{"formula": "F-decorated V_S near the interface between amorphous Al₂O₃ and monolayer MoS₂", "case": "located in the single layer of MoS₂, 1.5 Å off interface #1", "xc": "HSE06+D3(BJ)", "remark": "one site in one model", "net magnetic moment (spin only) in charge state 0 [μB]": 1, "F–Mo bond length, the shortest bond of the F atom, in charge state 0 [Å]": 2.133, "IAO charge on the fluorine atom (q = 0) [e]": -0.52, "max. Hirshfeld spin per atom (Mo, q = 0) [μB]": 0.79}
{"formula": "α-Al₂O₃", "case": "Tc substitutional on Al, charge -1, spin 1/2, about C3 symmetry, nucleus: Al with 6 O at 1.85 to 2.00 Å, 3.54 Å from the atom with the most spin, mean of 3 alike", "xc": "r²SCAN on HSE06 geometries", "remark": "the isotropic part lacks core polarization", "a_iso(²⁷Al) [MHz]": 4.41, "²⁷Al anisotropic hyperfine constant b (A∥ = a + 2b) [MHz]": 0.69}
{"formula": "GaN", "case": "Nb substitutional on Ga, charge 0, spin 1, about C3v symmetry, nucleus: Ga with 4 N at 1.93 to 1.96 Å, 3.32 Å from the atom with the most spin, mean of 3 alike", "xc": "r²SCAN on HSE06 geometries", "remark": "the isotropic part lacks core polarization; in a test radical the isotropic part was over 25% off the all-electron value", "⁶⁹Ga isotropic hyperfine coupling [MHz]": 43.0, "dipolar hyperfine coupling T(⁶⁹Ga) (A∥ = A_iso + 2T) [MHz]": 1.57}
{"formula": "clean W(110)", "case": "surface W atom (bonded to 10 W, and to O of the adsorbate; 0.1 Å above the adsorbate-free surface's top heavy atom) beside the adsorbed product of the step AlMe2(OiPr) → AlMe(OiPr)* + Me*, coverage 0.88 × 10¹⁴ cm⁻²", "xc": "PBEsol ΔSCF on r²SCAN+rVV10 geometries", "remark": "its lab check passed, but had no case like this; the product may have lower forms", "binding energy of the W 4f7/2 photoemission line (zero at the Fermi level, calibrated using one measured line) [eV]": 31.45, "W 4f7/2 binding energy shift relative to the substrate peak [eV]": 0.06}
{"formula": "In₂O₃ (amorphous)", "case": "reaction In-O + HBr → In-Br + H-O of one molecule with one In-O bond, at one representative 2.23 Å In–O bond, attacked In coordinated by 6 O, leaving O by 4 In at 101°, 103° and 114° to that bond", "xc": "r²SCAN on r²SCAN+rVV10 geometries", "remark": "the same calculation in r2SCAN+rVV10 missed its lab check on reaction energies; a learned potential made the glass; other bonds change too; the search is unsure in glasses with a metal; the molecule falls apart with no barrier; the attacked bond doesn't fully break; the gap nearly closes, so one determinant may be unreliable", "energy of reaction from the separated gas molecule and glass, negative when energetically favored [eV]": 1.96}
{"formula": "vapor-phase ligand metathesis of GaH(C₂H₅)₂ with SiH₄ giving GaH₂(C₂H₅) and SiH₃CH₂CH₃", "xc": "CCSD(T)//ωB97X-D3(BJ)", "remark": "not checked against measurements", "ΔH of reaction at 298 K [kJ mol⁻¹]": -5.2}
{"formula": "W(NtBu)2(NMe2)2 adsorbed on bare Ti(0001)", "case": "coverage 0.64 per nm², intact", "xc": "r²SCAN+rVV10", "remark": "partly dissociated, with a bond stretched by over 18%; the slab's magnetism is unchecked; the slab's magnetism is probably much exaggerated; at best metastable, as a reacted form is lower in r2SCAN+rVV10; some Bader basins are ill defined", "Bader net charge on the adsorbed molecule or its fragments [e]": -3.22}
{"formula": "amorphous In-Ga oxide (In:Ga = 1:2)", "case": "H atom (neighbours Ga at 1.51 Å (which has 3 O); nearest O at 2.10 and 2.59 Å) at an O vacancy with one H 3.4 Å away (charge +1; as H on metal; the missing O was bonded to 1 In and 3 Ga; the metals nearest to the vacant site are Ga at 1.8 Å, Ga at 2.0 Å, Ga at 2.2 Å, In at 2.7 Å and Ga at 3.3 Å)", "xc": "LAK on r²SCAN geometries", "remark": "such values missed their lab check, which had only other elements; a learned potential made the glass", "C_Q(²H) [MHz]": 0.093, "quadrupolar asymmetry": 0.04}
{"formula": "(101) face of α-cristobalite (SiO₂) bearing 4.9 single silanols (≡Si–OH) per square nanometre", "case": "reaction O-H* + TiCp(NMe2)3 → O-Ti(C5H5)(NMe2)2* + HNMe2 (first ligand exchange), in-plane supercell area of 1.63 nm²", "xc": "r²SCAN+rVV10", "remark": "not checked against measurements; includes a rearrangement after desorption", "desorption energy E_des of the gaseous product [eV]": -0.17}
{"formula": "monoclinic HfO2(010) between Pt(111) electrodes", "case": "Hf atom (bonded to 5 O at 1.98 to 2.24 Å and 2 Pt at 3.03 to 3.06 Å; 3.6 Å from the defect's centre; 3.0 Å into the monoclinic HfO2(010) from the electrode's outer plane) at C on O's site (1.3 Å outside the electrode's outer plane) in a stack", "xc": "DFT (r2SCAN)", "remark": "one small model of the interface; atoms move off their sites", "Bader atomic charge Q_B(Hf) in the electronic ground state [e]": 2.57, "screening charge (electrons gained) on the core-hole atom in bands within roughly 1 eV of E_F": 0.18}
{"formula": "NO adsorbate on the (110) face of chlorinated rutile TiO₂, 2.6 terminal Cl/nm² and 2.6 bridging Cl/nm²", "case": "molecular adsorption, coverage 0.87 nm⁻²", "xc": "r²SCAN+rVV10", "shortest N-Ti bond length between adsorbate and surface [Å]": 2.40, "largest change in N-O bond length on adsorption [Å]": -0.007}
{"formula": "gas-phase ligand exchange Ru(acac)2(CO)2 + SiH2I2 → Ru(acac)I(CO)2 + SiH2IOC(CH3)(CHC(CH3)(O))", "case": "acac: acetylacetonate", "xc": "PBE0-D3(BJ)//ωB97X-D3(BJ) (ωB97X-V for some structures)", "remark": "not checked against measurements", "enthalpy of the singlet transition state relative to the separated reactants at 298 K [kJ mol⁻¹]": 56.8}
{"formula": "beta-Ga2O3", "sg": "C2/m", "case": "Ge on Ga's site next to Mg on Ga's site, in its lowest form at each charge", "xc": "HSEsol", "remark": "not checked against measurements", "relaxation volume ΔV_rel of the 0 charge state [Å3]": 1.7, "formation energy sensitivity to equibiaxial tensile strain in the (001) plane for the defect with charge 0, ∂E_form/∂ε [meV/%]": -34, "strain coefficient of the formation energy for uniaxial stress along [100], tension positive, charge state q = 0 [meV/%]": -17}
{"formula": "fluorinated (001) surface of monoclinic HfO₂ with a bridging F coverage of 7.6 nm⁻²", "case": "Cl atom (bonded to B; one of 2 alike) of intact adsorbed BCl3, coverage 0.95 × 10¹⁴ cm⁻²", "xc": "r²SCAN ΔSCF on r²SCAN+rVV10 geometries", "remark": "not checked against measurements; one of several forms of this termination; the surface is metastable, as it has a lower form; partly dissociated, with a bond stretched by over 18%", "Cl 2p3/2 XPS chemical shift referenced to the Cl atom bonded to B in the free BCl₃ molecule [eV]": -2.57, "ΔBE_initial(Cl 2p3/2) vs. Cl bonded to B in BCl₃(g) [eV]": -1.42, "final-state effect on the Cl 2p3/2 core-electron binding energy shift from Cl bonded to B in gaseous BCl₃ [eV]": -1.15}
{"formula": "4H-SiC", "sg": "P63mc", "case": "Be on Si's site next to interstitial H, 4H polytype, charge 0, spin 1/2, on the quasi-cubic site of Si, about C1 symmetry, nucleus: Si with 4 C at 1.87 to 1.92 Å, 1.87 Å from the atom with the most spin", "xc": "r²SCAN on HSE06 geometries", "remark": "the isotropic part lacks core polarization", "Fermi-contact hyperfine coupling a for silicon-29 [MHz]": 18.3, "²⁹Si anisotropic HFCC A_aniso (A∥ = A_iso + 2A_aniso) [MHz]": -1.20}
{"formula": "HF-modified H-Si(110) (originally one H on each top Si, 1.6 HF/nm² added)", "case": "recoil ejection of F from the surface, topmost F, bonded to 1 surface Si atom, initial velocity along the outward normal, 1.25 nm² supercell, T = 0 K", "xc": "HSE06 on r²SCAN geometries", "remark": "the same calculation in r2SCAN missed its lab check on differences between elements' cohesive energies", "unrelaxed binding energy of F (cost of removal as a neutral atom, all atoms fixed) [eV]": 6.44}
{"formula": "C", "sg": "Fd-3m", "case": "O on C's site next to O on C's site, charge -1, spin 1/2, about Cs symmetry, nucleus: O with 2 C at 1.37 Å, part of the defect, 2.61 Å from the atom with the most spin", "xc": "hybrid DFT (HSE06)", "¹⁷O A-tensor eigenvalue of smallest magnitude [MHz]": -2.45, "principal component of A(¹⁷O) with the second-largest magnitude [MHz]": 10.9, "¹⁷O A-tensor eigenvalue of largest magnitude [MHz]": 11.9, "core-polarization contribution to the ¹⁷O isotropic hyperfine coupling constant [MHz]": 4.10}
{"formula": "InP", "case": "Si substitutional on P, defect with full tetrahedral symmetry, q = -1", "xc": "HSE06 at r²SCAN's lattice", "average distance between the defect Si and its 4 neighbouring In atoms in a supercell of 64 lattice sites sampled at a single k-point [Å]": 2.533}
{"formula": "IrAl", "sg": "Pm3̄m", "case": "Ag substitutional on Ir", "xc": "DFT (r2SCAN)", "remark": "not checked against measurements; the ideal crystal is unstable in this method", "dissolution energy of Ag with elemental bulk Ag and Ir as reference states [eV]": 2.42}
{"formula": "grain boundary diffusion of Ti along the Σ5 (210)[001] symmetric tilt grain boundary in fcc Rh", "xc": "DFT (PBEsol)", "remark": "the same calculation in r2SCAN missed its lab check", "E_m of the substitutional Ti–Rh vacancy pair along [001] [eV]": 1.28, "E_m of the substitutional Ti–Rh vacancy pair along [12̄0] [eV]": 1.64, "E_m(Ti_i) along [001], interstitial or interstitialcy [eV]": 0.98, "E_m(Ti_i) along [12̄0], interstitial or interstitialcy [eV]": 1.30}
{"formula": "subsurface F interstitial in Si-terminated h-MoSi₂(101̄1)", "case": "weakest-bound F at 5.6 atoms/nm² (4/cell), most stable site at 2.15–4.3 Å depth, others still adsorbed", "xc": "rev-vdW-DF2", "remark": "this method missed its lab check on pure metals; metastable, as a structure with a displaced host atom lies lower", "energy referenced to fluorine adsorbed on the surface [eV]": 4.86}
{"formula": "P-transfer step from adsorbed PCH₃ to the Cu(111) surface, PCH₃* → CH₃* + P*", "xc": "RPBE//rev-vdW-DF2", "barrier height from the adsorbed reactant to the transition state [eV]": 1.42}
{"formula": "CH₂/Ru(0001) precovered with hfac at a density of 1.3 nm⁻²", "case": "1.59 nm² cell, hfac: hexafluoroacetylacetonate", "xc": "optB88-vdW//rev-vdW-DF2", "remark": "the same calculation in rev-vdW-DF2 missed its lab check on clean surfaces", "E_f (vs. CH₄(g), H₂(g)) [eV]": 0.44}
{"formula": "ZnTe", "case": "In substitutional on Zn, defect charge of +1", "xc": "hybrid DFT (HSE06)", "In self-force constant (same in all directions) [eV/Å²]": 7.7}
{"formula": "clean Ag(111)", "case": "ordered monolayer of the sulfonic acid C4H10O3S (R-SO3H → RSO3* + ½ H2, R = butyl), 4.63 × 10¹⁴ molecules/cm², 1 per cell", "xc": "optB88-vdW on rev-vdW-DF2 geometries", "remark": "this kind of calculation missed its lab check; such changes were mostly too negative; noisy by about 0.05 eV", "work function shift relative to the uncoated surface [eV]": -1.13}
{"formula": "a parallel bilayer of GaSe-type InS on SnSe2 in AbC AbbA stacking", "case": "sites lettered from the bottom, anions in capitals, strained to a common lattice", "xc": "rev-vdW-DF2 with spin-orbit coupling", "remark": "not checked against measurements", "valence band maximum at the Γ point with respect to the top-surface vacuum level [eV]": -6.146, "VBM weight on layer 1 from the bottom [%]": 100, "VBM weight on layer 2 from the bottom [%]": 0.00, "conduction band minimum at M relative to the top vacuum level [eV]": -5.458, "layer 1 contribution to the CBM (layers counted from the bottom) [%]": 95, "layer 2 contribution to the CBM (layers counted from the bottom) [%]": 5}
{"formula": "first transition state in the aqueous cleavage of the Si-O bond of SiF3-OTi(OH)3 (a cluster model of a silicate of Ti) by F⁻", "case": "3 further explicit waters, etchant at 1 mol/L, associative path; at this point: Si-F forms", "xc": "B3LYP-D4/C-PCM", "silicon–oxygen separation along the bond to the leaving group [Å]": 1.569, "imaginary frequency (absolute value) [cm-1]": 82, "d(Si–F) of the forming bond [Å]": 2.487, "angle between the incoming and leaving groups at the reaction center [deg]": 82}
{"formula": "reaction Ti(N(CH3)2)3(Cp)* + H* → Ti(N(CH3)2)2(Cp)* + HN(CH3)2* on Si-terminated C54-TiSi2(111) precovered with 13.2 H per nm²", "case": "in-plane cell area 1.82 nm²", "xc": "harmonic transition-state theory on optB88-vdW//rev-vdW-DF2", "remark": "the same calculation in rev-vdW-DF2 missed its lab check on clean surfaces' barriers; the surface itself rearranges; the layer rearranges into a lower form than its reference; the layer has a lower arrangement that the search missed; the barrier may be too high, as the path starts above the reactants' lowest state; the layer rearranges into a higher form than its reference, and a lower one may exist; the search may have missed a lower arrangement of the layer; may include a further rebuilding of the surface; the barrier may be too low, as DFT didn't follow the whole path; a lower path may have been missed; DFT didn't follow the whole path; may be too fast, as any rise to the separated fragments isn't counted", "log₁₀(k_1/s⁻¹), forward step, per site with θ = 1 for each adsorbed reactant, T = 200 °C": -22.8, "log₁₀(k_1/s⁻¹), forward step, per site with θ = 1 for each adsorbed reactant, T = 300 °C": -17.0, "log₁₀(k_1/s⁻¹), forward step, per site with θ = 1 for each adsorbed reactant, T = 400 °C": -12.8}
{"formula": "HfZrO4", "sg": "Pc", "case": "vacancy of O next to a vacancy of O, on the O site with 2 Hf + 1 Zr neighbours at a mean 2.11 Å and the O site with 2 Hf + 2 Zr neighbours at a mean 2.19 Å, net spin 1 μB at charge +3 and 0 μB at charge +2, in a metastable form at charge +3", "xc": "hybrid DFT (HSE06)", "remark": "one charge is never the lowest (negative U); the pair isn't bound at some charges; such values missed their lab check", "Franck–Condon shift d_FC in charge state +3, from the geometry of charge state +2 [eV]": 1.00, "HR factor, q = +3, starting at the q = +2 geometry": 29, "effective vibrational quantum ħΩ at charge +3 along the generalized coordinate Q between charge states +3 and +2 [meV]": 28, "Franck–Condon shift d_FC in charge state +2, from the geometry of charge state +3 [eV]": 0.97, "HR factor, q = +2, starting at the q = +3 geometry": 27, "effective vibrational quantum ħΩ at charge +2 along the generalized coordinate Q between charge states +3 and +2 [meV]": 29}
{"formula": "amorphous oxide with a metal composition of In:Ga:Zn = 4:2:3", "case": "O atom (bonded to 2 In and 2 Zn; 3.54 Å from the defect) at an O vacancy (charge +2; the missing O was bonded to 1 In, 1 Ga and 1 Zn; nearest metals In at 2.3 Å, Zn at 2.7 Å, Zn at 2.7 Å, Ga at 3.2 Å and Ga at 3.4 Å)", "xc": "HSE06 on r²SCAN geometries", "remark": "such values missed their lab check; a learned potential made the glass; includes a lasting rearrangement of the glass", "¹⁷O quadrupolar coupling constant C_Q [MHz]": -3.75}
{"formula": "dicobalt hexacarbonyl tert-butylacetylene adsorbed on Si0.5Ge0.5(100), with OH on each dimer's Si and H on its Ge, on alternate sides of the row", "case": "molecular adsorption, coverage 0.41 nm⁻²", "xc": "r²SCAN+rVV10", "remark": "one random arrangement of the alloy", "shortest O-H···O hydrogen bond length, from surface H to acceptor O [Å]": 2.14, "largest change in Co-C bond length on adsorption [Å]": 0.013}
{"formula": "aqueous cleavage of the Si-O bond of Si((CH2)3NH2)(OH)2-OSiH3 (a cluster model of a low-k film or a silane's monolayer) by acid hydrolysis with H3O⁺", "case": "3 extra explicit H2O, [etchant] = 1 M, associative pathway", "xc": "ωB97M-V/C-PCM//B3LYP-D4", "remark": "this method missed its lab check; a structure keeps a stray imaginary mode", "G_rel of the 1st TS (forming Si–O bond, 25 °C, zero at separated reactants) [kJ mol⁻¹]": 14.3}